{"formula": "Cd2Be5Te7", "sg": "I-4m2, tetragonal", "xc": "r2SCAN+rVV10", "shear modulus G [GPa]": 28, "elastic modulus (E) [GPa]": 71}
{"formula": "LiMg4RhF12", "sg": "I41md, tetragonal", "xc": "r2SCAN", "shear modulus G [GPa]": 45, "elastic modulus (E) [GPa]": 116}
{"formula": "Li2CaMg2HfN4", "sg": "P-3m1, trigonal", "xc": "r2SCAN+rVV10", "shear modulus G [GPa]": 104, "elastic modulus (E) [GPa]": 247}
{"formula": "CsMo2O6", "sg": "Cmmm, orthorhombic", "xc": "r2SCAN", "shear modulus G [GPa]": 54, "elastic modulus (E) [GPa]": 137}
{"formula": "Li3AlN2", "sg": "Ia-3", "xc": "r2SCAN+rVV10", "shear modulus G [GPa]": 111, "elastic modulus (E) [GPa]": 252}
{"formula": "BiMg4Al5Te10", "sg": "P1, triclinic", "xc": "r2SCAN+rVV10", "shear modulus G [GPa]": 17, "elastic modulus (E) [GPa]": 43}
{"formula": "NaCoTiO4", "sg": "P-1, triclinic", "xc": "r2SCAN", "shear modulus G [GPa]": 40, "elastic modulus (E) [GPa]": 104}
{"formula": "GdTiNbO6", "sg": "Pnc2", "xc": "r2SCAN", "shear modulus G [GPa]": 77, "elastic modulus (E) [GPa]": 200}
{"formula": "LiIr2Pt2", "sg": "P-3m1, trigonal", "xc": "LDA", "shear modulus G [GPa]": 107, "elastic modulus (E) [GPa]": 278}
{"formula": "NaCaSb", "sg": "Pnma", "xc": "r2SCAN+rVV10", "shear modulus G [GPa]": 24, "elastic modulus (E) [GPa]": 58}
{"formula": "K5Mo4SbO16", "sg": "P-1, triclinic", "xc": "r2SCAN", "shear modulus G [GPa]": 14, "elastic modulus (E) [GPa]": 37}
{"formula": "V3Ni9Cu3Zn", "sg": "P21/m", "xc": "r2SCAN", "shear modulus G [GPa]": 85, "elastic modulus (E) [GPa]": 225}